First-principles data

An atomically thin sheet of VTaSnS6 (Cm, No. 8) (2 monolayers) was studied in MS-B86bl, where its computed band gap equals 0.0 eV.
Within DFT-PBEsol, NiPd2Pt3Co4 (P4/mmm, No. 123) is found to have a polycrystalline transverse sound velocity of 2.851 km/s and a Debye temperature from elastic constants of 404.3 K.
Within DFT-HSE06, the (001) Ba4SiCl4 surface (C2/m, No. 12) (9.7 Å thin film) is found to have a computed band gap of 1.0 eV.
The (110) surface of NbRhCoGa (F-43m) (10.7 Å film) was studied in DFT-PBEsol, where its mean distance to the closest neighbouring atom equals 2.529 angstrom, its z_max − z_min of the slab's atomic positions equals 8.747 angstrom and its shortest interatomic contact equals 2.395 angstrom.
Within DFT (LDA), the (001) ScSbO4 surface (P21/c, No. 14) (10.5 Å thin film) is found to have a CBM depth below vacuum of 5.0 eV.
the (111) In2Ti6N surface (Fm-3m, No. 225) (4.8 Å thin film) was studied in DFT-HSE06, where its work function Φ equals 4.6 eV.
The (001) surface of LiO2 (Pbca) (11.0 Å film) was studied in DFT-HSE06, where its computed band gap equals 2.0 eV.
Within DFT-r2SCAN, the (110) Bi2Ni surface (Pa-3, No. 205) (4.6 Å thin film) (remark: doubtful: the average over energy may be far from the value at the Fermi level itself, and can even change the other way) is found to have a DOS within ~0.4 eV of E_F of 0.531 states/eV per atom.
Within DFT-HSE06, a neutral Ge-on-Se antisite in Tl2CdGeSe4 (I-42m) (32-atom cell, from the pure elements) (remark: doubtful: it includes the strain energy of another functional's geometry) is found to have a formation energy E_f of 3.0 eV.
the (110) PtNb8 surface (I4/mmm, No. 139) (13.7 Å thin film) was studied in DFT-r2SCAN, where its DOS within ~0.2 eV of E_F equals 0.990 states/eV per atom.
A Ba-for-Rb substitution (site 2 of 2) in ordered Cs0.2Rb0.8Br (Immm, No. 71) (sublattice concentration 1/12) was studied in HLE17, where its computed largest spacing between adjacent energy levels near the Fermi level equals 5.660 eV and its computed HOMO-LUMO gap equals 0.000 eV.
Within DFT-PBEsol, the (10-10) Sn3IrLa3Ge2 surface (P-62m, No. 189) (6.6 Å thin film) is found to have a work function Φ of 2.7 eV.